Computed values

According to r²SCAN, the (11-20) surface of Al4NP3 (R3m) (3.7 Å film) has an ionization potential of 6.1 eV. At the GGA-PBEsol level, Ta at the Hf position in Hf3 Si1 (Pm-3n) (1 in every 24 substituted) shows a substitution energy E_sub of 0.2 eV. At the GGA-PBEsol level, Mn3Cr8Si5 (Pm-3m) (remark: doubtful) shows an electronic density of states near the Fermi level (within about 0.4 eV) of 1.121 states/eV per atom, a spin polarisation of the electronic states near the Fermi level of -38.61 % and a largest single-site spin moment (m_max) of 1.978 Bohr magnetons. At the HLE16 level, Co at the Au position in sodium aurate (Cmcm) (1 in every 8 substituted) shows a net spin magnetisation per cell of 2 Bohr magnetons and a largest single-site spin moment (m_max) of 1.664 Bohr magnetons. At the HSE06 level, a neutral Zn-on-Hf antisite defect (13-fold site) in Hf3 In2 Pd1 Pt2 Zn1 (Cm) (27-atom supercell, elemental reference states) (remark: doubtful: it includes the strain energy of another functional's geometry) shows an energy of formation of 1.7 eV. At the r²SCAN level, the (1 0 0) surface plane of Ca1 Co2 P1 Si1 (I4mm) (7.6 Å thin film) shows an electronic density of states near the Fermi level (within about 0.2 eV) of 0.739 states/eV per atom. At the HSEsol level, Ni at the Cu position in Cu1 Pt6 W1 (P4/mmm) (1 in every 4 substituted) shows an electronic density of states near the Fermi level (within about 0.4 eV) of 0.465 states/eV per atom, a spin polarisation of the electronic states near the Fermi level of -4.88 %, a net spin magnetisation per cell of 1.224 Bohr magnetons and a largest single-site spin moment (m_max) of 0.998 Bohr magnetons. According to HSE06, the (1 0 1) surface plane of Au4 Mg1 Ti1 (P4/mmm) (12.7 Å thin film) has a vacuum work function of 4.5 eV. At the optB86b-vdW level, Pb at the Pt position in Al3 Pt2 (P-3m1) (1 in every 18 substituted) shows an electronic density of states near the Fermi level (within about 0.4 eV) of 0.180 states/eV per atom. At the LDA level, a (11-20) film of Au2 Ba1 Mg1 (slab thickness of about 14 Å, indexed in the ordered cell, Au atoms nearest the surface replaced with Ag) shows a vacuum work function of 3.0 eV. At the HSE06 level, a neutral Ge-on-vanadium antisite defect in Ge2 Ti2 V1 (P4/mbm) (cell size N_atoms = 30) shows an electronic density of states near the Fermi level (within about 0.4 eV) of 0.400 states/eV per atom. At the r²SCAN+D3(BJ) level, Bi at the W position (site 1 of 2) in Mo1 Nb1 S8 W2 (P1) (1 in every 6 substituted) shows a substitution energy E_sub of 4.9 eV. At the HISS level, the (1 1 0) surface plane of B1 Rh2 Zn1 (Cmcm) (5.6 Å thin film) (remark: doubtful: it includes the strain energy of another functional's geometry) shows an E_surf of 2.1 J/m2. According to HSE06+D3, a sheet of Ca2CdI6 (P-31m) (4 layers) (remark: doubtful: the cell may not be fully relaxed) has a calculated direct gap E_g,dir of 3.634 eV. According to GGA-PBEsol, La4 Sc1 Y4 (I4/mmm) has an electronic density of states near the Fermi level (within about 0.2 eV) of 1.745 states/eV per atom. According to HSE06, the (0001) surface plane of Ge1 Ir1 Zn2 (P63/mmc) (12.3 Å thin film) (remark: doubtful: it includes the strain energy of another functional's geometry) has an E_surf of 1.2 J/m2.